DFT results

Formula & Symmetry & Case & Theory & Remark & Conduction band minimum below the vacuum level [eV] & experimental value \\
\hline
(110)-oriented monoclinic strontium orthosilicate surface & P2$_1$/m, no. 11 & 7.7 Å slab & SCAN+rVV10 & - & 0.84 & - \\
(110)-oriented orthorhombic cadmium stannate surface & Pbam, no. 55 & 9.7 Å slab & HSE & - & 4.41 & - \\
Fr2SnI4 & I4/mmm & (100) surface, 9.2 Å film & HSE & - & 3.22 & - \\
(001)-oriented monoclinic thallium metaphosphate surface & P2$_1$/c, no. 14 & 18.1 Å slab & GGA-PBEsol & - & 2.79 & - \\
InGa3AlP5 & Cm & (010) surface, 7.8 Å film & GGA-PBEsol & - & 4.22 & - \\
(11$\bar{2}$0)-oriented trigonal Zn$_2$MgO$_3$ surface & P$\bar{3}$m1, no. 164 & 4.5 Å slab & r²SCAN+D3(BJ) & - & 4.35 & - \\
(100)-oriented tetragonal Fe$_2$Nd$_2$O$_3$Se$_2$ surface & I4/mmm, no. 139 & 3.9 Å slab & r²SCAN & - & 4.30 & - \\
monoclinic CoAsO$_4$ & C2/m, no. 12 & nanosheet, 2-layer & rVV10 & - & 6.16 & - \\
YScCSe & R3m & (11-20) surface, 3.6 Å film & HISS & - & 2.15 & - \\
(110)-oriented tetragonal Sn$_3$CdTe$_4$ surface & P4/mmm, no. 123 & 9.3 Å slab & HSE & doubtful & 3.83 & - \\
MgHg3S3Se & R3m & (11-20) surface, 4.2 Å film & HISS+SOC & - & 3.74 & - \\
(111)-oriented cubic cadmium oxide surface & Pm$\bar{3}$n, no. 223 & 7.2 Å slab & r²SCAN & - & 4.74 & - \\
monoclinic HgCa$_2$Br$_6$ & C2/m, no. 12 & nanosheet, 3-layer & rVV10 & - & 5.38 & - \\
(100)-oriented monoclinic LuSeO$_3$F surface & P2$_1$/m, no. 11 & 8.5 Å slab & r²SCAN+rVV10 & - & 3.21 & - \\
CaTlI3 & - & Pb substituting for Tl in a sheet, 1 in 6 & r²SCAN & - & 2.87 & - \\
Ga4NP2As & Cm & (010) surface, 5.6 Å film & HSE & - & 4.44 & - \\
(11$\bar{2}$0)-oriented rhombohedral Al$_2$ScYN$_4$ surface & R3m, no. 160 & 4.7 Å slab & HSE & - & 2.19 & - \\
(100)-oriented orthorhombic bismuth oxysulfide surface & Pnnm, no. 58 & 7.6 Å slab & SOGGA & - & 3.23 & - \\
MnTeMoO$_6$ & - & neutral missing Mn atom in a sheet, cell size N$_{atoms}$ = 36 & HISS & doubtful & 5.44 & - \\
(010)-oriented orthorhombic copper indium sulfide surface & Pna2$_1$, no. 33 & 11.6 Å slab & HSE & - & 4.13 & CuInS2 (chalcopyrite, I-42d): electron affinity = 4.04 eV \\
InGaAl3P5 & Imm2 & (100) surface, 7.8 Å film & LDA & - & 4.46 & - \\
(010)-oriented monoclinic BiAuSrSe$_3$ surface & P2$_1$/m, no. 11 & 12.2 Å slab & GGA-PBEsol & - & 4.24 & - \\
ZnSe & Pmmn & (010) surface, 6.1 Å film & GGA-PBEsol & - & 3.85 & ZnSe (F-43m): electron affinity = 4.09 eV (approximate value) \\
InScS$_2$ & - & slab cut parallel to the (11$\bar{2}$0) plane, slab thickness of about 7 Å, indexed in the ordered cell, S atoms nearest the surface replaced with Te & mTASK & - & 3.21 & - \\
(010)-oriented monoclinic SnGe$_2$SeTe$_2$ surface & Cm, no. 8 & 4.2 Å slab & optB86b-vdW & - & 4.08 & - \\
AgBS$_2$ & - & slab cut parallel to the (100) plane, slab thickness of about 13 Å, indexed in the ordered cell, S atoms nearest the surface replaced with O & GGA-PBEsol & - & 4.23 & - \\
rhombohedral bismuth telluride & - & nanosheet, thickness 1 layer & HSE & - & 4.32 & Bi2Te3 (R-3m): electron affinity = 5.2 eV \\
(110)-oriented monoclinic CdPb$_2$SeTe$_2$ surface & C2/m, no. 12 & 8.3 Å slab & LDA & - & 3.88 & - \\
Ag2GeS2Se & Cmc21 & (100) surface, 11.8 Å film & r²SCAN+D3(BJ) & - & 4.28 & - \\
Na2Li2SrP2 & R-3m & (11-20) surface, 6.6 Å film & r²SCAN+D3(BJ)-ATM & - & 2.53 & - \\
(010)-oriented monoclinic zirconium ditelluride surface & C2/m, no. 12 & 3.9 Å slab & GGA-PBEsol & - & 4.57 & - \\
monoclinic Sn$_3$ZrS$_7$Se & Pm, no. 6 & nanosheet, 2-layer & HISS & - & 5.68 & - \\